Computed values

pristine (0001) facet of α-phase Al₂O₃, intact adsorbed SiH3Cl, 0.73 nm⁻² coverage by r2SCAN on r2SCAN+rVV10 geometries (remark: partly dissociated, with a bond stretched by over 18%; at best metastable, as a reacted form is lower; a bond of the surface opens) -> shift of the vacuum level by the adsorbate (relative to the adsorbate-free surface) 0.09 eV
bare m-HfO₂(1̄11) surface, adsorbed product of the step GaEt3 → GaEt2* + Et*, 0.76 nm⁻² coverage by r2SCAN on r2SCAN+rVV10 geometries (remark: the product may have lower forms) -> shift of the vacuum level by the adsorbate (relative to the adsorbate-free surface) -0.19 eV
α-cristobalite SiO₂(101) with OSiMe3 and OH coverages of 2.4 and 2.4 nm⁻², intact adsorbed SiH(NMe2)3, 0.61 nm⁻² coverage by r2SCAN on r2SCAN+rVV10 geometries (remark: one of several forms of this termination) -> shift of the vacuum level by the adsorbate (relative to the adsorbate-free surface) -0.25 eV
beta-Si₃N₄ (0001) (clean surface), reacted HfCp(NMe2)3 (split into C11H22HfN3 (on N and Si) and H (on N)), 0.67 nm⁻² coverage by r2SCAN on r2SCAN+rVV10 geometries (remark: the surface is metastable, as it has a lower form; other products may be lower) -> shift of the vacuum level by the adsorbate (relative to the adsorbate-free surface) -1.59 eV
clean (110) surface of GaAs, intact adsorbed RuO4, 0.74 nm⁻² coverage by r2SCAN on r2SCAN+rVV10 geometries (remark: partly dissociated, with a bond stretched by over 18%; a bond of the surface opens) -> shift of the vacuum level by the adsorbate (relative to the adsorbate-free surface) 0.26 eV